DFT results

| Formula | Symmetry | Method | Result | measured |
|---|---|---|---|---|
| RbKAuSb | Pmmn | HSE06 hybrid DFT | calculated minimum vertical gap between the valence and conduction bands 1.54 eV | - |
| TlYSe$_2$ | R-3m | r²SCAN with spin-orbit coupling | E$_g$ (r2SCAN+SOC) 1.11 eV | - |
| Sb$_2$S$_3$ | P2$_1$ | r²SCAN+rVV10 | calculated minimum vertical gap between the valence and conduction bands 1.55 eV | Sb2S3 (Pnma): smallest direct gap 1.72 eV (single crystal, optical absorption) |
| FeRh$_2$ | I4/mmm | r2SCAN meta-GGA | mean atomic volume 13.8 Å³/atom | - |
| Eu$_2$HfO$_4$ | Cmce | r2SCAN meta-GGA | formation enthalpy -3.42 eV atom⁻¹ | - |
| BaSn$_2$P$_2$ | R-3m | r2SCAN meta-GGA | mean atomic volume 27.9 Å³/atom | - |
| soluble anhydrite (CaSO$_4$) | P6$_2$22 | HSE06 hybrid DFT | calculated minimum vertical gap between the valence and conduction bands 7.60 eV | - |
| TlMn2AuTe4 | Imma | r²SCAN+rVV10 | density 7.99 g/cm3; cohesive energy 3.18 eV atom⁻¹; density of states at the Fermi level 0.301 per eV per atom | - |